Calculated properties

crystal, case, theory, closest Pd-Mo separation at the solute atom [Å], Bader charge of the palladium solute [e], site volume of the Pd solute from Voronoi tessellation [Å3]
Pd at the Σ13 (431)[-111] STGB in bcc Mo, "preferred segregation site, areal solute density 1/1.01 nm⁻²", r²SCAN, 2.52, -1.04, 15.9